Relaxed structures from a DFT study of a C vacancy near the interface of SiO2 on 4H-SiC(1-100)

They can include metastable forms and reference structures, such as a clean host or a free molecule. Learned potentials proposed many of the starting structures, and made any amorphous part.

A periodic cell (C79H4O69Si112, charge +1, net moment 1 μB), relaxed in r2SCAN:
264
Lattice="12.3112 0 0 0 10.0772 0 -0.1149 0.7693 25.09" pbc="T T T"
C 10.679 6.994 0.033
Si 4.501 5.274 0.196
C 1.472 7.164 0.218
C 4.617 7.183 0.192
H 3.008 10.015 0.163
Si 10.711 5.119 0.261
Si 7.59 5.196 0.284
Si 1.461 5.272 0.289
Si 9.061 7.912 0.336
O 7.573 6.972 0.659
Si 12.184 7.725 1.05
Si 12.258 2.651 1.126
Si 2.996 2.771 1.111
C 12.256 4.55 1.139
C 6.047 4.593 1.077
C 9.126 4.601 1.142
Si 3.014 7.756 1.144
C 9.117 9.64 1.069
C 12.175 9.611 1.137
Si 6.06 2.694 1.159
Si 9.146 2.728 1.22
C 3.006 4.667 1.187
Si 6.051 7.761 1.224
C 3.004 9.624 1.19
C 6.146 9.626 1.151
Si 10.668 0.15 2.043
Si 1.443 0.18 2.021
Si 4.545 0.198 2.032
C 1.483 2.081 2.01
C 4.518 2.097 2.013
C 10.695 2.067 2.036
Si 7.634 0.178 2.074
C 7.608 2.083 2.058
Si 6.06 5.214 2.926
Si 9.151 5.205 2.945
Si 12.235 5.201 2.921
C 3.004 7.133 2.923
C 6.059 7.117 2.95
C 12.213 7.101 2.857
Si 2.999 5.244 2.952
C 9.153 7.052 3.116
Si 1.467 2.704 3.806
Si 4.525 2.704 3.813
Si 7.614 2.696 3.836
Si 10.705 2.688 3.821
C 1.461 4.596 3.827
C 4.535 4.593 3.819
C 7.603 4.583 3.81
C 10.699 4.573 3.809
Si 1.446 7.743 3.792
Si 10.719 7.744 3.814
Si 4.522 7.755 3.84
Si 7.603 7.752 3.843
C 1.448 9.631 3.8
C 4.546 9.641 3.809
C 7.629 9.631 3.833
C 10.688 9.625 3.816
Si 2.992 0.185 4.699
Si 6.08 0.189 4.713
Si 9.167 0.18 4.73
Si 12.234 0.184 4.708
C 2.993 2.08 4.698
C 6.071 2.079 4.692
C 9.164 2.075 4.711
C 12.241 2.077 4.699
Si 1.461 5.224 5.611
Si 4.542 5.224 5.603
Si 7.623 5.222 5.6
Si 10.704 5.219 5.594
C 1.46 7.12 5.584
C 4.543 7.122 5.603
C 7.626 7.117 5.61
C 10.713 7.114 5.598
Si 2.997 2.705 6.478
Si 6.086 2.704 6.469
Si 9.175 2.705 6.495
Si 12.237 2.705 6.484
C 3.006 4.595 6.497
C 6.081 4.592 6.471
C 9.171 4.595 6.481
C 12.231 4.594 6.495
Si 3.003 7.742 6.493
Si 6.087 7.747 6.495
Si 9.176 7.743 6.497
Si 12.243 7.744 6.501
C 3.001 9.631 6.476
C 6.093 9.633 6.48
C 9.178 9.631 6.497
C 12.238 9.631 6.485
C 4.547 2.079 7.328
C 1.454 2.08 7.361
C 7.629 2.08 7.354
C 10.714 2.088 7.397
Si 1.463 10.264 7.378
Si 4.548 10.261 7.359
Si 7.637 10.263 7.377
Si 10.715 10.267 7.401
Si 6.089 5.225 8.246
Si 3.016 5.224 8.291
Si 9.18 5.229 8.27
Si 12.23 5.227 8.286
C 3.023 7.12 8.276
C 6.113 7.118 8.258
C 9.182 7.123 8.273
C 12.24 7.121 8.286
Si 1.452 2.7 9.137
Si 4.559 2.707 9.088
Si 7.635 2.709 9.129
C 7.627 4.598 9.101
C 4.564 9.619 9.125
C 7.652 9.635 9.149
Si 10.723 2.715 9.196
C 1.456 4.59 9.156
C 4.575 4.597 9.172
C 10.7 4.607 9.213
Si 1.479 7.746 9.163
Si 4.589 7.735 9.157
Si 7.647 7.751 9.168
Si 10.702 7.751 9.196
C 1.467 9.633 9.157
C 10.728 9.64 9.181
C 3.018 2.051 9.919
C 6.08 2.074 9.96
C 9.168 2.08 10.025
Si 3.028 10.231 10.015
Si 6.1 10.266 10.003
C -0.045 2.102 10.122
Si 9.19 10.275 10.059
Si 12.261 10.276 10.099
Si 1.458 5.24 10.928
Si 7.626 5.239 10.853
C 1.493 7.131 10.937
C 4.644 7.119 10.945
Si 4.624 5.225 10.992
Si 10.7 5.262 11.026
C 7.66 7.137 10.957
C 10.69 7.156 11.006
Si 3.011 2.704 11.62
Si 6.047 2.684 11.716
Si 9.19 2.688 11.8
C 3.01 4.593 11.75
C 9.106 4.564 11.771
Si 3.086 7.703 11.786
Si -0.049 7.772 11.821
C 3.051 9.573 11.798
C 6.119 9.68 11.771
C 6.188 4.557 11.865
C 12.244 4.655 11.942
Si 6.157 7.808 11.865
Si 9.155 7.821 11.902
C -0.035 9.634 11.898
C 9.201 9.698 11.851
Si -0.035 2.759 11.951
C 4.498 2.094 12.581
C 7.584 2.125 12.631
C 1.598 2.053 12.674
C 10.711 2.09 12.733
Si 1.557 10.224 12.713
Si 4.571 10.282 12.656
Si 7.628 10.34 12.682
Si 10.745 10.293 12.811
O 8.692 4.956 13.14
O 3.253 6.934 13.242
O 12.233 7.118 13.323
Si 7.153 4.457 13.528
Si 2.975 5.338 13.461
O 6.38 7.526 13.504
O 8.96 7.582 13.542
Si 0.069 5.521 13.628
H 10.633 2.486 13.756
O 7.296 2.844 13.886
O 2.129 2.525 13.97
Si 3.777 2.781 14.123
H 4.605 9.827 14.06
O 1.55 5.243 14.206
O 1.75 9.719 14.243
O 7.597 9.755 14.206
O 4.014 4.412 14.313
Si 7.656 8.13 14.386
O 10.828 9.813 14.381
O 11.371 5.132 14.825
O 6.7 5.141 14.883
O 4.284 2.081 15.463
Si 1.807 9.002 15.692
O 2.843 7.744 15.784
Si 11.241 9.416 15.904
O 7.694 7.915 16.001
O 0.282 8.516 15.977
O 11.071 3.126 16.45
Si 11.373 4.717 16.387
Si 6.174 5.181 16.406
O 5.158 6.444 16.451
O 10.035 8.69 16.669
O 11.597 0.645 16.771
Si 4.074 7.557 16.838
O 2.327 10.098 16.787
Si 4.254 2.853 16.886
O 5.531 3.811 16.975
O 2.985 3.852 16.967
O 0.504 4.963 17.129
O 4.699 9.068 17.07
O 10.183 5.473 17.155
O 7.486 5.28 17.301
Si 8.586 8.398 17.316
Si 11.747 2.06 17.457
Si 3.658 10.173 17.726
O 0.972 2.467 17.758
Si 1.611 3.959 17.786
O 4.215 1.607 17.925
Si 8.851 5.562 18.066
O 7.998 9.702 18.143
O 3.419 7.128 18.265
O 8.722 7.168 18.399
O 11.035 2.137 18.907
O 8.95 4.425 19.241
O 3.333 9.611 19.218
O 2.023 4.396 19.291
Si 3.553 8.044 19.593
Si 8.197 10.254 19.691
O 8.078 1.84 19.951
O 9.701 9.718 20.018
O 5.047 7.833 20.167
O 12.081 8.277 20.185
Si 8.732 3.326 20.438
Si 11.439 2.228 20.475
O 2.389 7.595 20.599
O 7.134 9.437 20.65
Si 1.384 4.395 20.77
Si 11.069 9.405 20.805
O 0.37 3.157 20.869
O 0.553 5.781 20.941
O 11.828 0.743 20.982
Si 0.852 7.366 21.014
O 10.117 2.87 21.155
Si 6.28 8.136 21.158
O 7.195 6.799 21.299
O 8.038 4.292 21.609
O 2.553 4.183 21.907
Si 8.039 5.796 22.248
O 10.683 8.856 22.262
O 9.496 6.532 22.49
O 0.724 7.813 22.565
O 5.598 8.311 22.624
O 2.977 8.956 23.14
Si 9.934 7.904 23.267
Si 2.769 4.507 23.472
Si 1.44 8.77 23.632
Si 4.511 8.916 23.637
O 0.734 10.26 23.658
O 4.937 10.5 23.733
O 7.584 1.018 23.808
O 4.104 5.435 23.772
O 7.416 5.758 23.777
O 8.602 8.703 23.801
O 10.457 0.93 23.858
O 1.458 5.387 23.887
H 10.638 5.193 24.055
Si 11.964 1.043 24.522
Si 6.124 1.143 24.543
Si 9.021 1.312 24.521
O 2.869 3.257 24.552
O -0.095 2.654 24.735
O 5.894 2.743 24.767
O 9.037 2.92 24.78

A periodic cell (C79H4O69Si112, charge -1, net moment 1 μB), relaxed in r2SCAN:
264
Lattice="12.3112 0 0 0 10.0772 0 -0.1149 0.7693 25.09" pbc="T T T"
C 10.744 6.956 0.108
Si 4.496 5.246 0.208
C 1.491 7.146 0.232
C 4.599 7.155 0.198
H 3.01 9.997 0.17
Si 10.736 5.093 0.263
Si 7.548 5.168 0.279
Si 1.459 5.256 0.306
O 7.466 6.86 0.669
Si 9.137 7.777 0.806
Si 12.264 2.633 1.143
Si 2.996 2.746 1.13
C 6.023 4.544 1.088
C 9.117 4.565 1.095
Si 12.205 7.706 1.071
C 9.143 9.654 1.132
Si 6.051 2.661 1.168
Si 9.144 2.698 1.195
C 12.269 4.519 1.155
C 3.002 4.642 1.193
Si 3.024 7.738 1.159
Si 6.044 7.72 1.227
C 3.009 9.605 1.196
C 6.159 9.595 1.16
C 12.188 9.599 1.158
Si 1.449 0.16 2.032
Si 4.558 0.161 2.036
C 1.487 2.059 2.025
C 4.513 2.065 2.024
C 10.7 2.07 2.042
Si 7.648 0.169 2.087
Si 10.674 0.157 2.063
C 7.603 2.073 2.061
C 9.155 7.135 2.792
Si 6.06 5.2 2.923
Si 9.149 5.249 2.883
Si 12.24 5.194 2.924
C 3.008 7.116 2.931
C 12.229 7.089 2.869
Si 3.001 5.23 2.958
C 6.055 7.096 2.959
Si 10.676 7.724 3.75
Si 1.467 2.69 3.815
Si 4.526 2.685 3.818
Si 7.621 2.698 3.828
Si 10.698 2.696 3.816
C 1.465 4.58 3.833
C 4.536 4.575 3.823
C 7.62 4.589 3.791
C 10.684 4.586 3.792
Si 1.449 7.729 3.796
Si 4.532 7.741 3.837
Si 7.653 7.725 3.778
C 1.454 9.617 3.81
C 4.551 9.624 3.816
C 7.633 9.615 3.839
C 10.694 9.613 3.823
Si 3.003 0.169 4.704
Si 6.088 0.175 4.71
Si 9.174 0.17 4.726
Si 12.229 0.173 4.708
C 2.993 2.064 4.706
C 6.078 2.07 4.692
C 9.165 2.07 4.71
C 12.234 2.071 4.7
Si 1.464 5.214 5.609
Si 4.547 5.215 5.599
Si 7.632 5.22 5.579
Si 10.7 5.221 5.575
C 1.466 7.108 5.586
C 4.55 7.11 5.606
C 7.645 7.109 5.568
C 10.704 7.112 5.559
Si 2.998 2.693 6.477
Si 6.09 2.694 6.461
Si 9.175 2.697 6.487
Si 12.234 2.697 6.478
C 3.01 4.584 6.499
C 6.091 4.583 6.464
C 9.174 4.586 6.476
C 12.228 4.587 6.489
Si 3.006 7.735 6.491
Si 6.111 7.737 6.471
Si 9.177 7.738 6.474
Si 12.237 7.735 6.479
C 3.009 9.62 6.48
C 6.101 9.622 6.479
C 9.184 9.624 6.495
C 12.242 9.622 6.485
C 4.551 2.069 7.33
Si 4.555 10.249 7.347
C 1.452 2.067 7.362
C 7.631 2.068 7.355
C 10.713 2.079 7.399
Si 1.468 10.243 7.371
Si 7.645 10.245 7.369
Si 10.717 10.257 7.388
Si 6.099 5.219 8.233
C 6.124 7.109 8.245
Si 3.024 5.217 8.284
Si 9.187 5.224 8.257
Si 12.232 5.221 8.273
C 3.032 7.109 8.277
C 9.19 7.115 8.262
C 12.241 7.111 8.274
Si 1.454 2.689 9.131
Si 4.564 2.697 9.082
Si 7.638 2.699 9.121
C 7.634 4.589 9.098
Si 1.482 7.74 9.142
Si 4.602 7.727 9.141
Si 7.655 7.746 9.149
C 4.573 9.611 9.124
C 7.661 9.628 9.149
Si 10.725 2.707 9.188
C 1.459 4.581 9.152
C 4.584 4.587 9.169
C 10.705 4.598 9.211
Si 10.709 7.744 9.179
C 1.474 9.624 9.159
C 10.736 9.633 9.179
C 3.022 2.042 9.917
C 6.084 2.064 9.961
C 9.171 2.073 10.026
Si 3.032 10.223 10.009
Si 6.111 10.255 9.999
C -0.043 2.092 10.121
Si -0.041 10.265 10.094
Si 9.195 10.268 10.051
Si 7.634 5.233 10.843
Si 1.464 5.232 10.917
C 1.501 7.122 10.93
C 4.654 7.11 10.939
Si 4.632 5.217 10.979
Si 10.705 5.253 11.015
C 7.67 7.13 10.952
C 10.698 7.146 11
Si 3.015 2.694 11.612
Si 6.052 2.675 11.708
C 3.016 4.584 11.746
Si 9.194 2.68 11.793
C 9.112 4.556 11.77
Si 3.096 7.694 11.774
Si -0.043 7.761 11.811
C 3.063 9.563 11.798
C 6.127 9.671 11.773
C 9.212 9.688 11.848
Si -0.032 2.746 11.939
C 6.194 4.55 11.862
C 12.249 4.644 11.939
Si 6.166 7.801 11.856
Si 9.166 7.812 11.893
C -0.028 9.621 11.899
C 4.502 2.085 12.582
C 7.588 2.118 12.627
C 1.601 2.042 12.666
C 10.716 2.078 12.73
Si 1.564 10.216 12.697
Si 4.581 10.27 12.652
Si 7.637 10.333 12.668
Si 10.752 10.279 12.8
O 8.696 4.949 13.143
O 3.258 6.925 13.238
O 12.237 7.104 13.32
Si 2.979 5.33 13.449
Si 7.155 4.45 13.516
O 6.396 7.522 13.504
O 8.976 7.577 13.542
Si 0.075 5.508 13.618
H 10.639 2.474 13.753
O 7.301 2.839 13.887
O 2.129 2.515 13.97
Si 3.775 2.774 14.115
H 4.617 9.831 14.063
O 1.555 5.236 14.204
O 1.756 9.719 14.241
O 7.614 9.757 14.201
O 4.01 4.405 14.317
Si 7.672 8.133 14.376
O 10.831 9.805 14.38
O 11.386 5.116 14.83
O 6.692 5.132 14.875
O 4.271 2.083 15.468
Si 1.812 9.002 15.683
O 2.85 7.745 15.783
Si 11.249 9.42 15.898
O 7.709 7.925 15.998
O 0.289 8.515 15.981
Si 11.379 4.72 16.394
Si 6.177 5.176 16.397
O 11.06 3.135 16.493
O 5.161 6.439 16.464
O 11.622 0.658 16.744
O 10.046 8.71 16.688
Si 4.073 7.553 16.844
O 2.333 10.095 16.784
Si 4.253 2.852 16.889
O 5.535 3.807 16.976
O 2.991 3.857 17.002
O 0.509 4.966 17.139
O 4.702 9.061 17.081
O 10.191 5.493 17.155
O 7.494 5.279 17.286
Si 8.59 8.411 17.319
Si 11.75 2.052 17.474
Si 3.659 10.168 17.73
O 0.973 2.471 17.771
Si 1.61 3.964 17.81
O 4.22 1.602 17.927
Si 8.853 5.567 18.062
O 7.997 9.712 18.149
O 3.403 7.127 18.264
O 8.717 7.173 18.394
O 11.045 2.076 18.924
O 8.951 4.42 19.225
O 3.322 9.608 19.218
O 2.003 4.4 19.317
Si 3.513 8.037 19.603
Si 8.164 10.262 19.709
O 8.054 1.855 19.958
O 9.652 9.719 20.066
O 5 7.812 20.189
O 11.986 8.248 20.251
Si 8.721 3.345 20.449
Si 11.423 2.192 20.501
O 2.313 7.6 20.567
O 7.068 9.445 20.628
Si 1.362 4.379 20.801
O 0.362 3.123 20.868
Si 10.989 9.38 20.902
O 11.778 0.713 21.041
O 0.522 5.761 20.971
Si 0.793 7.355 21.05
O 10.108 2.875 21.146
Si 6.248 8.129 21.168
O 7.188 6.809 21.288
O 8.048 4.33 21.6
O 2.533 4.162 21.924
Si 8.005 5.823 22.296
O 10.566 8.846 22.338
O 9.411 6.589 22.642
O 0.698 7.817 22.588
O 5.582 8.294 22.632
O 2.972 8.928 23.132
Si 2.758 4.489 23.497
Si 9.87 7.96 23.467
Si 1.441 8.757 23.661
Si 4.501 8.893 23.662
O 0.746 10.25 23.675
O 4.935 10.473 23.746
O 7.582 0.984 23.801
O 4.094 5.412 23.774
O 7.295 5.704 23.767
O 10.474 0.896 23.876
O 1.451 5.376 23.894
H 10.706 5.187 24.046
O 8.625 8.734 24.138
Si 11.967 1.022 24.55
Si 6.139 1.103 24.56
Si 9.02 1.205 24.561
O 2.859 3.235 24.563
O -0.086 2.637 24.748
O 5.887 2.704 24.777
O 9.037 2.838 24.78

A periodic cell (C79H4O69Si112, charge -1, net moment 1 μB), relaxed in r2SCAN:
264
Lattice="12.3112 0 0 0 10.0772 0 -0.1149 0.7693 25.09" pbc="T T T"
C 10.62 6.996 0.131
Si 10.701 5.107 0.228
Si 4.49 5.258 0.206
C 1.461 7.144 0.228
C 4.604 7.164 0.193
H 2.99 10.002 0.176
Si 7.555 5.169 0.265
Si 1.444 5.255 0.298
O 7.576 6.934 0.585
Si 9.13 2.596 1.11
Si 12.244 2.629 1.13
Si 2.983 2.751 1.128
C 9.108 4.514 1.062
C 12.239 4.528 1.133
C 6.024 4.576 1.097
Si 9.164 7.711 1.128
Si 12.173 7.722 1.069
Si 6.033 2.681 1.181
C 2.991 4.648 1.189
Si 3.012 7.742 1.155
Si 6.055 7.754 1.203
C 2.991 9.609 1.201
C 6.128 9.621 1.152
C 9.109 9.571 1.157
C 12.179 9.601 1.153
Si 10.654 0.139 2.045
Si 1.432 0.163 2.031
Si 4.541 0.169 2.04
C 10.686 2.048 2.031
C 1.471 2.065 2.023
C 4.494 2.078 2.038
Si 7.625 0.161 2.075
C 7.588 2.059 2.05
Si 6.056 5.202 2.921
Si 9.143 5.174 2.886
Si 12.227 5.185 2.912
C 3.003 7.114 2.927
C 6.071 7.099 2.936
C 9.154 7.07 2.893
C 12.217 7.083 2.868
Si 2.992 5.228 2.954
Si 1.456 2.685 3.811
Si 4.514 2.685 3.822
Si 7.611 2.678 3.816
Si 10.689 2.671 3.803
C 1.453 4.576 3.827
C 4.53 4.577 3.823
C 7.608 4.568 3.794
C 10.683 4.56 3.791
Si 1.445 7.726 3.793
Si 4.532 7.741 3.821
Si 7.633 7.716 3.814
Si 10.692 7.712 3.79
C 1.444 9.614 3.811
C 4.541 9.622 3.817
C 7.621 9.604 3.84
C 10.684 9.598 3.82
Si 2.994 0.165 4.704
Si 6.077 0.169 4.711
Si 9.165 0.157 4.723
Si 12.219 0.163 4.707
C 2.982 2.062 4.709
C 6.069 2.062 4.692
C 9.155 2.056 4.707
C 12.225 2.059 4.698
Si 1.457 5.208 5.604
Si 4.542 5.212 5.597
Si 7.627 5.205 5.581
Si 10.696 5.205 5.576
C 1.462 7.101 5.585
C 4.551 7.107 5.597
C 7.637 7.097 5.586
C 10.706 7.097 5.579
Si 2.991 2.687 6.477
Si 6.085 2.685 6.459
Si 9.169 2.684 6.483
Si 12.228 2.686 6.475
C 3.004 4.579 6.497
C 6.084 4.575 6.464
C 9.17 4.575 6.477
C 12.225 4.577 6.488
Si 3.005 7.73 6.485
Si 6.103 7.731 6.48
Si 9.173 7.729 6.484
Si 12.239 7.727 6.489
C 3.002 9.614 6.48
C 6.094 9.615 6.482
C 9.177 9.613 6.496
C 12.236 9.613 6.487
C 4.545 2.063 7.329
Si 4.549 10.243 7.348
C 1.446 2.061 7.363
C 7.626 2.06 7.354
C 10.708 2.07 7.397
Si 1.462 10.237 7.372
Si 7.639 10.236 7.37
Si 10.711 10.248 7.388
Si 6.094 5.212 8.233
Si 3.02 5.212 8.283
Si 9.183 5.215 8.258
Si 12.229 5.212 8.273
C 3.03 7.104 8.275
C 6.12 7.102 8.251
C 9.187 7.106 8.269
C 12.241 7.103 8.281
Si 1.45 2.683 9.13
Si 4.561 2.691 9.081
Si 7.635 2.692 9.12
C 7.63 4.582 9.098
Si 1.482 7.734 9.145
Si 4.599 7.721 9.146
C 4.57 9.605 9.125
Si 10.721 2.699 9.186
C 1.456 4.575 9.152
C 4.58 4.581 9.168
C 10.702 4.591 9.21
Si 7.652 7.739 9.154
Si 10.707 7.737 9.184
C 1.471 9.618 9.158
C 7.657 9.621 9.151
C 10.732 9.626 9.179
C 3.018 2.037 9.916
C 6.081 2.059 9.96
C 9.168 2.067 10.025
Si 3.03 10.217 10.008
Si 6.107 10.249 9.999
C -0.046 2.087 10.121
Si -0.045 10.259 10.093
Si 9.192 10.261 10.052
Si 7.633 5.228 10.843
Si 1.462 5.227 10.917
C 1.5 7.118 10.931
C 4.653 7.106 10.943
Si 4.63 5.214 10.98
Si 10.704 5.248 11.015
C 7.668 7.125 10.957
C 10.696 7.141 11.004
Si 3.014 2.691 11.611
Si 6.051 2.672 11.707
C 3.015 4.58 11.745
Si 9.194 2.675 11.791
C 9.111 4.551 11.767
Si 3.094 7.69 11.776
Si -0.043 7.757 11.812
C 3.061 9.559 11.795
C 6.125 9.667 11.774
C 9.21 9.684 11.85
Si -0.033 2.743 11.94
C 6.193 4.546 11.863
C 12.248 4.64 11.939
Si 6.166 7.797 11.864
Si 9.164 7.808 11.899
C -0.029 9.618 11.897
C 4.501 2.082 12.579
C 7.587 2.115 12.625
C 1.602 2.04 12.666
C 10.714 2.075 12.73
Si 1.563 10.213 12.694
Si 4.578 10.268 12.651
Si 7.636 10.331 12.668
Si 10.752 10.276 12.801
O 8.698 4.947 13.139
O 3.256 6.923 13.239
O 12.239 7.101 13.321
Si 2.979 5.327 13.448
Si 7.158 4.447 13.517
O 6.397 7.526 13.513
O 8.974 7.578 13.549
Si 0.075 5.504 13.619
H 10.637 2.471 13.752
O 7.303 2.836 13.885
O 2.132 2.51 13.97
Si 3.779 2.772 14.113
H 4.612 9.828 14.062
O 1.556 5.23 14.203
O 1.756 9.716 14.233
O 7.614 9.761 14.203
O 4.015 4.404 14.31
Si 7.674 8.138 14.387
O 10.837 9.804 14.38
O 11.386 5.115 14.83
O 6.708 5.131 14.879
O 4.288 2.088 15.464
Si 1.821 9.009 15.679
O 2.862 7.756 15.782
Si 11.261 9.423 15.899
O 7.719 7.947 16.012
O 0.3 8.518 15.98
Si 11.379 4.724 16.397
Si 6.186 5.189 16.399
O 5.179 6.46 16.443
O 11.061 3.139 16.496
O 11.63 0.664 16.741
O 10.064 8.706 16.688
Si 4.093 7.571 16.836
O 2.34 10.115 16.765
Si 4.257 2.865 16.882
O 5.533 3.826 16.977
O 2.986 3.861 16.972
O 0.509 4.973 17.139
O 10.19 5.5 17.15
O 4.711 9.085 17.072
O 7.496 5.295 17.297
Si 8.61 8.427 17.333
Si 11.754 2.057 17.477
Si 3.659 10.185 17.72
O 0.977 2.48 17.771
Si 1.617 3.971 17.801
O 4.218 1.619 17.924
Si 8.86 5.58 18.069
O 8.055 9.738 18.173
O 3.441 7.136 18.258
O 8.73 7.186 18.403
O 11.049 2.075 18.926
O 8.964 4.438 19.232
O 3.303 9.62 19.2
O 2.037 4.408 19.3
Si 3.528 8.055 19.593
Si 8.205 10.286 19.739
O 8.097 1.88 19.986
O 9.674 9.715 20.137
O 5.008 7.874 20.195
O 12.057 8.277 20.208
Si 11.447 2.205 20.5
Si 8.755 3.379 20.475
O 2.348 7.579 20.554
O 7.086 9.48 20.63
O 0.396 3.129 20.842
Si 1.386 4.389 20.782
O 0.531 5.763 20.935
Si 11.056 9.382 20.905
O 11.816 0.73 21.036
Si 0.825 7.353 21.029
O 10.15 2.912 21.154
Si 6.252 8.181 21.176
O 7.144 6.826 21.28
O 8.103 4.392 21.619
O 2.547 4.177 21.917
Si 7.962 5.877 22.316
O 10.763 8.76 22.335
O 0.755 7.777 22.575
O 5.609 8.372 22.647
O 9.269 6.754 22.758
O 2.974 8.896 23.119
Si 2.756 4.492 23.495
Si 9.828 8.144 23.47
Si 1.443 8.748 23.65
Si 4.489 8.923 23.665
O 0.78 10.25 23.682
O 10.522 0.867 23.846
O 7.432 1.088 23.755
O 4.089 5.42 23.777
O 7.219 5.692 23.766
O 8.711 9.23 23.829
O 4.823 10.52 23.786
O 1.444 5.371 23.89
H 10.702 5.256 23.987
Si 8.95 0.863 24.429
Si 11.972 1.026 24.534
Si 6.052 1.167 24.553
O 2.85 3.24 24.563
O -0.069 2.639 24.742
O 9.032 2.607 24.783
O 5.784 2.763 24.788
